Calculated properties

Ca15Sn(CN2)16 (R-3m) was studied in B3LYP, where its net magnetization equals 0.00 μB per atom. GdAg7GaV7F48 (Cm) was studied in r2SCAN meta-GGA (remark: the magnetic order is undecided), where its net magnetization equals 0.11 μB per atom.